With r²SCAN+U, we obtain for Zn2Ni11O13 (Immm, #71) a me* (DOS) of 0.31 m_e, an effective conduction band density of states (300 K) of 4.4e+18 cm^-3, a gap to the next-higher conduction band in the same spin channel of 0.41 eV, a hole effective mass mp* of 2.7 m_e, a valence band DOS mass of 6.1 m_e and a Nv at room temperature of 3.8e+20 cm^-3.
With r²SCAN, we obtain for K2PaMoO6 (I4/mmm, #139) a me* (DOS) of 2.7 m_e, an effective conduction band density of states (300 K) of 1.1e+20 cm^-3, a gap to the next-higher conduction band in the same spin channel of 0.07 eV, a hole effective mass mp* of 4.2 m_e, a valence band DOS mass of 12 m_e and a Nv at room temperature of 1.1e+21 cm^-3.
With r²SCAN, we obtain for Ca2Zn15Ga2 (R-3m, #166) a Ga NQCC (absolute value) of 26.8 MHz and a highest NQR transition frequency for Ga of 13.4 MHz.
With r²SCAN+rVV10, we obtain for Ba2AtBr3 (P-4m2, #115) an electric field gradient Vzz at Ba of -1.30 ×10²¹ V/m², a (Vxx − Vyy)/Vzz at the Ba site of 0.91, a Ba NQCC (absolute value) of 7.43 MHz, a highest NQR transition frequency for Ba of 4.20 MHz, an electric field gradient Vzz at At of 5.58 ×10²¹ V/m² and a (Vxx − Vyy)/Vzz at the At site of 0.00.
Calculations on HfTiI6 (C2/m) with r²SCAN+U+rVV10 yield an elastic stiffness C11 of 22.7 GPa, an elastic stiffness C12 of 5.4 GPa, an elastic stiffness C13 of 3.8 GPa, an elastic stiffness C22 of 22.7 GPa, an elastic stiffness C23 of 3.4 GPa and an elastic stiffness C33 of 46.2 GPa.
Calculations on Na2Cd2TeO6 (C2/m, #12) with r²SCAN yield an average volume per atom of 14 A^3/atom.
Calculations on Ba2PtAuAl4 (Amm2, #38) with r²SCAN yield an average volume per atom of 25 A^3/atom.
With r²SCAN+rVV10, we obtain for AgCuAs2Se4 (Fmm2, #42) a crystallographic density Dx of 6.42 g/cm³.
With r²SCAN, we obtain for Ca3Co8B6 (Fmmm) a partial DOS of Ca 3d states at EF per eV and Ca atom of 0.12, a partial DOS of Co 3d states at EF per eV and Co atom of 0.52 and a partial DOS of B 2p states at EF per eV and B atom of 0.19.
Calculations on GeO2 (I4/m) with r²SCAN yield a calculated aV (lowest direct gap) of -8.54 eV and a bulk modulus under hydrostatic loading of 142 GPa. When GeO2 (rutile, P42/mnm) is measured, the bulk modulus is 258 GPa (K' fixed at 7).
Calculations on Na2BiNpO6 (P21/c, #14) with HSE06 yield a calculated minimum direct band gap of 1.84 eV, a calculated band gap with SOC of 1.38 eV and a calculated spin-orbit-corrected direct band-gap energy of 1.38 eV.
Calculations on La2Pt3ZnP4 (P-4m2, #115) with r²SCAN yield a 5d orbital population per La atom (occupied states) of 2.3, an occupied La 5d band center relative to the Fermi level of -3.63 eV, a 4f orbital population per La atom (occupied states) of 0.2, an occupied La 4f band center relative to the Fermi level of -2.20 eV, a 5d orbital population per Pt atom (occupied states) of 8.8 and an occupied Pt 5d band center relative to the Fermi level of -4.48 eV.